Calculated properties

WRuB4 [P-6m2] / DFT-r2SCAN / magnetization M 0.0 μB/atom